Task: estimate the LAK on r2SCAN geometries result for an In atom (bonded to 6 O; to 5 O without the defect; 3.71 Å from the defect) at an O vacancy (charge +2; the missing O was bonded to 2 Ga and 1 Zn; nearest metals Ga at 2.1 Å, Zn at 2.2 Å, Ga at 2.6 Å, Zn at 3.0 Å and In at 3.2 Å) in non-crystalline InGaZnO4 (remark: such values missed their lab check, which had only other elements; a learned potential made the glass).
Answer: C_Q (e²qQ/h) of ¹¹⁵In 262 MHz

Task: estimate the LAK on r2SCAN geometries result for an In atom (bonded to 5 O; to 6 O without the defect; 3.72 Å from the defect) at interstitial H (charge -1; as H on metal; nearest metals Ga at 1.6 Å, Ga at 2.9 Å, Ga at 3.1 Å, In at 3.2 Å and In at 3.2 Å) in amorphous oxide with a metal composition of In:Ga:Zn = 1:4:1 (remark: such values missed their lab check, which had only other elements; a learned potential made the glass; usually not the lowest form at this charge; includes a lasting rearrangement of the glass).
Answer: C_Q (e²qQ/h) of ¹¹⁵In 316 MHz

Q: What does r2SCAN + Landauer transport give for the Σ27 (115)[1-10] symmetric tilt grain boundary in rock-salt HfN (remark: this method missed its lab check on pure metals' clean boundaries; may not be converged)?
A: The area-normalized resistance is 2.20 fΩ m², the electron reflection coefficient R (mean) is 70.8 % and the specific Landauer conductance (per unit area) is 0.3218 ×10¹⁵ S/m².

Q: What does HSE06 give for the F–vacancy complex (FO–VO) in o-HfO2 [Pca2_1] (lowest-energy structure taken separately for each charge) (remark: not checked against measurements)?
A: The lowest diagonal component of the elastic dipole tensor in its principal axes, for charge state +1 and a Fermi level at the valence band edge (positive if it swells the crystal) is -6.1 eV, the elastic dipole tensor, middle principal component, q = +1, E_F at VBM, positive if the defect expands the lattice is -2.7 eV and the most positive principal value of the elastic dipole tensor for charge state +1, Fermi level pinned at the VBM (positive for an expansive defect) is 2.6 eV.

Task: estimate the HSE06 on r2SCAN geometries result for heavily scandium-doped ZnO (P63mc, 2.78% of the zinc replaced, 1.2×10²¹ dopant atoms/cm³) (regularly spaced neutral dopants, constrained to the pristine r2SCAN cell, no SO coupling) (remark: not checked against measurements).
Answer: ratio of free-electron concentration to dopant concentration 1 and calculated band gap E_g of the undoped host 2.514 eV

Q: What does r2SCAN+rVV10 give for chromium-doped ZrO2 in the polar Pca2_1 phase, Cr on 6.25% of cation sites with compensating V_O on 1.56% of O sites (zero stress, one Zr30Cr2O63 SQS supercell, coherent switching, oxygen moving across the cation planes, Pbcm pathway) (remark: this method missed its lab check; real films switch at far lower fields)?
A: The intrinsic coercive field from the maximum slope of the switching path, forward is 17.5 MV/cm and the theoretical intrinsic coercivity from the steepest slope of the polarization-reversal path, backward is 16.7 MV/cm.

Task: estimate the r2SCAN on HSE06 geometries result for the Fe interstitial (Fe_i) in 4H-SiC (4H polytype, charge -1, spin 1/2, about C1 symmetry, nucleus: C with 4 Si at 1.80 to 2.03 Å and 1 Fe at 1.98 Å, 1.98 Å from the atom with the most spin) (remark: in a test radical the isotropic part was over 25% off the all-electron value).
Answer: ¹³C Fermi contact term a 2.62 MHz and ¹³C anisotropic hyperfine parameter b (A∥ = a + 2b) 5.23 MHz

Task: estimate the RPBE//r2SCAN+rVV10 result for WZ-ZnO(10-10) (clean surface + 11.9 H_ads per nm²) (lateral cell area of 1.34 nm²).
Answer: change in vacuum level on surface modification, aligned to the potential in the slab interior 0.75 eV

Task: estimate the r2SCAN result for a Ge vacancy near the interface of pseudomorphic Si0.75Ge0.25 on Si(001) (depth 2.1 Å in Si0.75Ge0.25 from interface 1, 4 Si nearest neighbours) (remark: one site in one model; one charge is only metastable; a nearby site is lower; a lower state of another sort isn't counted; the same calculation in HSE06 missed its lab check).
Answer: (+2/+1) charge transition level above the VBM of Si0.75Ge0.25 -0.27 eV and (+1/0) charge transition level above the VBM of Si0.75Ge0.25 -0.21 eV

Q: What does optB88-vdW//rev-vdW-DF2 give for the reaction 3 Ir(CH2CHCH2)(CO)3(g) + 5 SiH4(g) → Ir3Si5(s) + 3 CH3CHCH2(g) + 9 CO(g) + 17/2 H2(g) (remark: this method missed its lab check, putting depositions too far uphill)?
A: The reaction energy (electronic) is -1.24 eV, the reaction Gibbs energy at 200 °C with all gaseous species at partial pressures of 1 bar is -9.29 eV, the reaction Gibbs energy at 300 °C with all gaseous species at partial pressures of 1 bar is -10.85 eV and the reaction Gibbs energy at 400 °C with all gaseous species at partial pressures of 1 bar is -12.42 eV.

Task: estimate the CCSD(T)//ωB97X-D3(BJ) result for the loss of I⁻ from MoCl3I on gas-phase electron attachment to leave neutral MoCl3 (remark: not checked against measurements; some of this molecule's thresholds have a large triples correction).
Answer: thermochemical threshold at 0 K -0.86 eV

Task: estimate the ωB97X-D3(BJ) result for the transition state of the gas-phase reaction Si(CH3)3(N(CH3)2) + SiH(OSiH3)3 → SiH(CH3)3 + Si(OSiH3)3(N(CH3)2) (singlet path; second reactant: a molecular model of a hydride; surface modeled: silica).
Answer: length of the Si-N bond being cleaved 2.06 Å, MBO of the breaking Si–N bond 0.56, length of the Si-H bond being cleaved 1.77 Å, MBO of the breaking Si–H bond 0.34, forming Si–H bond length 1.66 Å and Mayer bond order of the incipient Si···H bond 0.55

Task: estimate the r2SCAN+rVV10 result for the reaction Mo(CO)6 → Mo(CO)5* + CO at a full inhibitor layer of HCOOH (bound by HCOOH + OH* → CHO2* + H2O; 4.5 per nm²) on a-Al2O3 (7.2 OH/nm²) (lateral cell area: 1.11 nm²) (remark: not checked against measurements; one patch of a glass that a learned potential made; the slab has a lower form).
Answer: reaction energy before product desorption, relative to the separated reactants 1.27 eV and net reaction energy with reactants and products at infinite separation 1.45 eV

Task: estimate the HSE06 ΔSCF on r2SCAN+rVV10 geometries result for a Si atom (in a molecule with no bond to the surface; bonded to N and 3 C; one of 2 alike) of intact adsorbed SiMe3(NHSiMe3) on a-SiO2 (4.1 OH/nm²) (at a coverage of 0.69/nm²) (remark: its lab check passed, but had no case like this; one small patch, and a learned potential made the glass; the surface is metastable, as it has a lower form).
Answer: binding energy E_b of the silicon 2p3/2 level with respect to the vacuum level of the surface without adsorbates (calibrated to one measured line) 105.77 eV and Si 2p3/2 chemical shift referenced to the substrate's own Si 2p3/2 line -3.15 eV

Task: estimate the HSE06 on r2SCAN+rVV10 geometries result for a 4-monolayer-thick WS2 film stacked as AbA BaB AbA BaB (anion positions in capital letters, lowest atomic plane first) (remark: not checked against measurements).
Answer: average electrostatic potential at the atoms of layer 2 relative to those of layer 1 (layers numbered from the bottom) 6.2 mV, average electrostatic potential at the atoms of layer 3 relative to those of layer 2 (layers numbered from the bottom) 0.0 mV and average electrostatic potential at the atoms of layer 4 relative to those of layer 3 (layers numbered from the bottom) -6.2 mV

Q: What does ωB97M-V//ωB97X-D3(BJ) give for gaseous PtBr2(CO)2 (name: dibromodicarbonylplatinum)?
A: The Br 4p contribution to the orbital occupied by the extra electron at the optimized anion geometry is 33 %, the Pt 5d contribution to the orbital occupied by the extra electron at the optimized anion geometry is 30 %, the C 2p contribution to the orbital occupied by the extra electron at the optimized anion geometry is 15 %, the O 2p contribution to the orbital occupied by the extra electron at the optimized anion geometry is 7 %, the C 2s contribution to the orbital occupied by the extra electron at the optimized anion geometry is 7 % and the fraction of the relaxed anion's excess-electron orbital outside the occupied free-atom shells is 5 %.

Task: estimate the ωB97X-D3(BJ) result for the gas-phase ligand exchange Al(CH3)2Cl + AlH3 → AlH(CH3)2 + AlH2Cl.
Answer: first reactant's reacting Al–Cl bond length 2.11 Å, Mayer bond order of the reacting Al-Cl bond in the first reactant 1.14, atomic charge of Al in the first reactant from Hirshfeld population analysis 0.58 e, second reactant's reacting Al–H bond length 1.59 Å, second-reactant Mayer bond order for the Al–H bond that undergoes reaction 0.95 and Hirshfeld atomic charge q(Al) in the second reactant 0.49 e

Task: estimate the PBEsol ΔSCF on r2SCAN+rVV10 geometries result for a C atom (bonded to 2 C and F; one of 2 alike) of gaseous hexafluorobutadiene (C4F6) (isolated, in vacuum).
Answer: binding energy E_b of the carbon 1s level with respect to the vacuum level on a scale anchored to one measured peak 294.10 eV and C 1s BE shift from C with 4 bonded H neighbors in CH4 vapor 3.26 eV

Task: estimate the PBEsol ΔSCF on r2SCAN+rVV10 geometries result for a Cl atom (bonded to Ta; Cl-Ta 2.30 Å) of intact adsorbed TaCl5 on bare Si(100), with buckled dimers (p(2×2)) (coverage 0.85 per nm²) (remark: not checked against measurements; partly dissociated, with a bond stretched by over 18%; at best metastable, as a reacted form is lower; less sure, as electrons probably drifted into a level that the hole pulls down; a charge-transfer final state, so the main line may lie higher).
Answer: shift in chlorine 2p3/2 binding energy from that of chlorine bonded to tantalum at a distance of 2.27 Å in TaCl5 vapour -2.11 eV

Q: What does PBEsol ΔSCF on r2SCAN geometries give for substitutional In on the Ga site (InGa) in wurtzite GaN [P6_3mc] (charge 0, atom: N with 3 Ga at 1.93 Å and 1 In at 2.11 Å, 2.1 Å from the defect) (remark: such values missed their lab check)?
A: The N 1s core-level shift relative to the perfect crystal is -0.16 eV.

Task: estimate the LDA on r2SCAN+rVV10 geometries result for a short-circuited Mo(110)/ZrO2(001)/Mo(110) capacitor with a monoclinic (P21/c) film (8 cation planes thick, clamped to the polar phase's lattice, twofold axis a along the polar phase's long axis, bcc Mo strained to fit the film, abrupt single-domain model) (remark: not checked against measurements).
Answer: excess energy over the otherwise identical capacitor with a polar film -7 meV per formula unit and part of the energy relative to the polar capacitor that comes from the two interfaces and the field 0.29 J/m²

Task: estimate the r2SCAN+rVV10 result for AlEt3 adsorbed on bare Pt(111) (associative (non-dissociative) adsorption at 0.94 nm⁻²) (remark: at best metastable, as a reacted form is lower in r2SCAN+rVV10).
Answer: surface preparation energy (distortion to the adsorption geometry) 0.03 eV, deformation energy of the adsorbate 0.49 eV, interaction energy between the distorted adsorbate and distorted surface -2.15 eV and nonlocal dispersion component of E_ads -0.84 eV

Task: estimate the BEEF-vdW on rescaled rev-vdW-DF2 geometries result for H diffusion from a deeper to a shallower site at Ni/Si-terminated NiSi(111) (axes b < a < c, the most weakly bound atom of an adsorbed layer of 10.4 H atoms/nm² (8 per cell), with the others left on the surface, from its most stable site up to 2.15 Å deep to that on the surface) (remark: not checked against measurements).
Answer: E_a (overall, without ZPE) 0.12 eV

Task: estimate the r2SCAN+rVV10//rev-vdW-DF2 result for CH3CNCH2 adsorbed on Al-terminated θ-CuAl2(001) (remark: the same calculation in rev-vdW-DF2 missed its lab check).
Answer: formation energy E_f with respect to gaseous CH4, NH3 and H2 2.93 eV